Simulation summary

formula, symmetry, theory, result
Ca₂Ir₄MgP₃, P4̄m2, r²SCAN, mean imaginary part of the interband dielectric function from 800 to 2500 nm 31
HfPt₅Sb, P4/mmm, r²SCAN, magnitude of e²qQ/h at the Sb site 16.0 MHz; highest nuclear quadrupole resonance frequency of antimony 4.81 MHz
Ba₃Br₂O₅Sc₂, I4/mmm, r2SCAN+rVV10, K/G 1.62; longitudinal acoustic velocity 4.75 km s⁻¹; transverse sound velocity 2.76 km s⁻¹; Debye velocity 3.06 km s⁻¹; Debye temperature (ΘD) 343 K; κ_min 0.81 W/(m K)
Br₆Hg₃Te₂U, C2/m, r2SCAN+U, effective mass of electrons at an angle of 6° to [101̄] 8.5 mₑ; me* along b 8.8 mₑ; electron effective mass at 25° from the normal to the ab plane 34 mₑ